At the r2SCAN meta-GGA level, wolfram (Im-3m) (compressive loading in the [100] direction, uniaxial stress state) shows a compressive true stress σ_true at 10.9% compressive strain of 51.6 GPa, a compressive true stress σ_true at 12% compressive strain of 49.8 GPa and a compressive true stress σ_true at 14% compressive strain of 36.1 GPa.
According to RPBE, cobalt metal (P6_3/mmc) (compressive loading in the [0001] direction, uniaxial stress state) has a compressive true stress σ_true at 12% compressive strain of 43.2 GPa, a compressive true stress σ_true at 14% compressive strain of 45.2 GPa, a compressive true stress σ_true at 16% compressive strain of 44.6 GPa and a compressive true stress σ_true at 18% compressive strain of 38.4 GPa.
At the DFT (PBEsol) level, GaAs (F-43m) (in compression along [110], other stresses relaxed) shows a compressive true stress σ_true at 12% compressive strain of 17.4 GPa and a compressive true stress σ_true at 14% compressive strain of 20.0 GPa.
At the RPBE level, molybdenum (Im-3m) (compressive loading in the [110] direction, uniaxial stress state) shows a compressive true stress σ_true at 0.8% compressive strain of 2.25 GPa, a compressive true stress σ_true at 2% compressive strain of 5.74 GPa, a compressive true stress σ_true at 4% compressive strain of 11.6 GPa, a compressive true stress σ_true at 6% compressive strain of 17.6 GPa, a compressive true stress σ_true at 8% compressive strain of 23.2 GPa and a compressive true stress σ_true at 10% compressive strain of 27.9 GPa.
According to r2SCAN meta-GGA, WSi2 (I4/mmm) (C11b structure, in compression along [001], other stresses relaxed) (remark: past the first instability in r2SCAN) has a compressive true stress σ_true at 30% compressive strain of 469.2 GPa.
At the DFT (PBEsol) level, lithium metaniobate (R3c) (LiNbO3-type phase, compressed in the [0001] direction under uniaxial stress conditions) shows a compressive true stress σ_true at 0.8% compressive strain of 1.58 GPa, a compressive true stress σ_true at 2% compressive strain of 3.97 GPa, a compressive true stress σ_true at 4% compressive strain of 7.99 GPa, a compressive true stress σ_true at 6% compressive strain of 12.0 GPa, a compressive true stress σ_true at 8% compressive strain of 16.0 GPa and a compressive true stress σ_true at 10% compressive strain of 20.0 GPa.
At the RPBE level, Si3N4 (P63/m) (β-Si3N4-type structure, in compression along [10-10], other stresses relaxed) shows a compressive true stress σ_true at 12% compressive strain of 28.5 GPa and a compressive true stress σ_true at 12.5% compressive strain of 28.3 GPa.
At the r2SCAN meta-GGA level, titanium disilicide (Fddd) (C54 structure, axes b < a < c, in compression along [010], other stresses relaxed) shows a compressive true stress σ_true at 0.8% compressive strain of 2.63 GPa, a compressive true stress σ_true at 2% compressive strain of 6.86 GPa, a compressive true stress σ_true at 4% compressive strain of 14.6 GPa, a compressive true stress σ_true at 6% compressive strain of 23.1 GPa, a compressive true stress σ_true at 8% compressive strain of 32.0 GPa and a compressive true stress σ_true at 10% compressive strain of 41.0 GPa.
At the DFT (PBEsol) level, AlN (P63mc) (wurtzite structure, in compression along [10-10], other stresses relaxed) shows a compressive true stress σ_true at 0.8% compressive strain of 2.53 GPa, a compressive true stress σ_true at 2% compressive strain of 6.30 GPa, a compressive true stress σ_true at 4% compressive strain of 12.4 GPa, a compressive true stress σ_true at 6% compressive strain of 18.2 GPa, a compressive true stress σ_true at 8% compressive strain of 23.2 GPa and a compressive true stress σ_true at 10% compressive strain of 27.4 GPa.
At the RPBE level, nickel monoaluminide (Pm-3m) (compressive loading in the [110] direction, uniaxial stress state) shows a compressive true stress σ_true at 0.8% compressive strain of 1.46 GPa, a compressive true stress σ_true at 2% compressive strain of 3.56 GPa, a compressive true stress σ_true at 4% compressive strain of 6.77 GPa, a compressive true stress σ_true at 6% compressive strain of 9.59 GPa, a compressive true stress σ_true at 8% compressive strain of 11.8 GPa and a compressive true stress σ_true at 10% compressive strain of 13.3 GPa.
According to RPBE, aluminum(III) oxide (R-3c) (α-Al2O3 structure type, compressed along [10-10] under uniaxial stress conditions) has a compressive true stress σ_true at 0.8% compressive strain of 3.02 GPa, a compressive true stress σ_true at 2% compressive strain of 7.79 GPa, a compressive true stress σ_true at 4% compressive strain of 16.4 GPa, a compressive true stress σ_true at 6% compressive strain of 25.9 GPa, a compressive true stress σ_true at 8% compressive strain of 36.1 GPa and a compressive true stress σ_true at 10% compressive strain of 47.2 GPa.
At the DFT (PBEsol) level, indium monophosphide (F-43m) (compressive loading in the [100] direction, uniaxial stress state) shows a compressive true stress σ_true at 24% compressive strain of 5.73 GPa and a compressive true stress σ_true at 26% compressive strain of 5.55 GPa.
At the r2SCAN meta-GGA level, TiN (Fm-3m) (in compression along [111], other stresses relaxed) shows a compressive true stress σ_true at 0.8% compressive strain of 3.66 GPa, a compressive true stress σ_true at 2% compressive strain of 9.19 GPa, a compressive true stress σ_true at 4% compressive strain of 18.3 GPa, a compressive true stress σ_true at 6% compressive strain of 27.2 GPa, a compressive true stress σ_true at 8% compressive strain of 36.3 GPa and a compressive true stress σ_true at 10% compressive strain of 45.8 GPa.
According to RPBE, MoSi2 (I4/mmm) (C11b structure, in compression along [001], other stresses relaxed) (remark: past the first instability in r2SCAN) has a compressive true stress σ_true at 18% compressive strain of 138.2 GPa, a compressive true stress σ_true at 20% compressive strain of 164.9 GPa, a compressive true stress σ_true at 22% compressive strain of 199.6 GPa, a compressive true stress σ_true at 24% compressive strain of 241.7 GPa, a compressive true stress σ_true at 26% compressive strain of 286.4 GPa and a compressive true stress σ_true at 28% compressive strain of 336.2 GPa.
According to DFT (PBEsol), silicon(IV) oxide (P3_121) (α-quartz, uniaxial compression along [0001], all other stress components relaxed) (remark: past the first instability in r2SCAN) has a compressive true stress σ_true at 26% compressive strain of 14.0 GPa.
According to RPBE, hafnium(IV) oxide (P2_1/c) (baddeleyite-type, a < b < c setting, β = 100°, [100] compression with zero transverse and shear stresses) has a compressive true stress σ_true at 12% compressive strain of 18.1 GPa, a compressive true stress σ_true at 14% compressive strain of 18.0 GPa and a compressive true stress σ_true at 16% compressive strain of 16.4 GPa.